Simulation summary

wolframite-type magnesium tungstate, ε = -1.5% along [010], all other strain components zero
functional: GGA-PBEsol
energy relative to the unstrained cell: 2.235 meV/atom
uniaxial stress, positive in tension: -3.506 GPa

ordered Hf<sub>0.5</sub>Ti<sub>0.5</sub>F<sub>3</sub> [No. 225]
functional: PBEsol+SOC
density of states within about 0.2 eV of the Fermi level: 0.731 states/eV per atom
largest spin moment on one atom: 1.565 μB
largest orbital moment on one atom, in size: 0.083 μB

Zn<sub>4</sub>MgSTe<sub>4</sub> [No. 119], +4.5% [110] uniaxial strain
functional: HSE06 hybrid DFT
mean transverse strain: -1.557 %

GaAlTi<sub>4</sub>C<sub>2</sub> [No. 187]
functional: PET-OMat-S (machine-learned potential)
volume: 13.9 Å³ per atom

Cu<sub>2</sub>YbLiP<sub>2</sub> [No. 164]
functional: DFT-LDA
remark: doubtful: differences from other cells or methods may come from unequal k-meshes, smearings or other settings
density of states within about 0.2 eV of the Fermi level: 0.080 states/eV per atom

BaAg2ZnSn [Imm2]
functional: HISS
volume: 25.3 Å³ per atom

InCd<sub>2</sub>AuSe<sub>4</sub> [No. 8]
functional: PBEsol+D3(BJ)
calculated band gap: 0.00 eV

ZrVCrN<sub>3</sub> [No. 156]
functional: r2SCAN meta-GGA
remark: doubtful
formation energy: -1.24 eV per atom

Lu2Zn3Si [Fmmm]
functional: GGA-PBEsol
formation energy: -0.50 eV per atom

Sc<sub>4</sub>SiSe<sub>2</sub>S [No. 47]
functional: DFT-LDA
density of states within about 0.4 eV of the Fermi level: 0.423 states/eV per atom

Zn<sub>3</sub>SnS<sub>2</sub>Se<sub>2</sub> [No. 35]
functional: MACE-MPA-0 (machine-learned potential)
formation energy: -0.56 eV per atom

Al<sub>3</sub>CoCu<sub>2</sub> [No. 123]
functional: LDA (VWN)
net magnetic moment: 0.00 μB per atom

Mg<sub>4</sub>KAs<sub>3</sub> [No. 123]
functional: r2SCAN meta-GGA
formation energy: -0.80 eV per atom

L12 Cu<sub>3</sub>Pd [No. 221], -3% [111] uniaxial strain
functional: GGA-PBEsol
calculated band gap: 0.00 eV
observed: unstrained Cu3Pd (Fm-3m): band gap 0 eV (a metal, no gap)

Pt<sub>2</sub>TiS<sub>3</sub>Se<sub>3</sub> [No. 8]
functional: PBEsol+DMFT
largest lasting moment of a d shell in the paramagnet: 0.000 μB
largest instantaneous moment of a d shell: 1.424 μB
mass enhancement of the quasiparticles: 1.003

AgPd<sub>2</sub>Mg [No. 225]
functional: MACE-MPA-0 (machine-learned potential)
shear modulus (Hill average): 19.37 GPa
Young's modulus (Hill average): 54.64 GPa
energy relative to the P4/mmm structure: 30.33 meV/atom
Poisson's ratio (Hill average): 0.410

Al<sub>4</sub>In<sub>2</sub>As<sub>5</sub>Sb [No. 156], (0001) plane strained biaxially by -0.5%
functional: GGA-PBEsol
volume: 25.4 Å³ per atom

RuOsZr<sub>8</sub> [No. 2]
functional: r2SCAN meta-GGA
density of states within about 0.2 eV of the Fermi level: 1.036 states/eV per atom

Mn<sub>3</sub>W<sub>5</sub> [No. 123]
functional: vdW-DF-C09
remark: doubtful: it includes the strain energy of another functional's geometry
formation energy: 0.19 eV per atom

AlTiN<sub>2</sub> [No. 59]
functional: r2SCAN meta-GGA
calculated band gap: 0.00 eV

SbB<sub>3</sub>N<sub>4</sub> [No. 38]
functional: MS1
volume: 12.8 Å³ per atom

EuIr2Sb2 [I4/mmm], on the lattice of EuNi2Sb2
functional: GGA-PBEsol
calculated band gap: 0.00 eV

Sn<sub>2</sub>AuSb<sub>3</sub> [No. 9]
functional: GGA-PBEsol
formation energy: 0.03 eV per atom

CuAu<sub>3</sub> [No. 59]
functional: r2SCAN meta-GGA
bulk modulus: 153 GPa